According to r²SCAN on HSE06 geometries, the Ga$_\text{Al}$–Zn$_\text{Al}$ complex in alpha-aluminum(III) oxide (R$\bar{3}$c) (charge 0, spin 1/2, about C1 symmetry, nucleus: Al with 6 O at 1.85 to 1.96 Å, 1.92 Å from the atom with the most spin) (remark: HSE06, which gave the structure, may spread the hole too far) has a ²⁷Al quadrupolar coupling constant of 2.79 MHz and an integrated spin magnetization in the atom's Voronoi volume of -0.004 electrons. According to PBEsol on HSE06 geometries, the C$_\text{N}$–Hf$_\text{Al}$ complex in wurtzite aluminium nitride (P6$_{3}$mc) (charge -1, spin 1/2, about Cs symmetry, nucleus: Al with 4 N at 1.85 to 1.90 Å, 3.2 Å from the atom with the most spin, mean of 2 alike) has a ²⁷Al quadrupolar coupling constant of 2.12 MHz and an integrated spin magnetization in the atom's Voronoi volume of 0.009 electrons.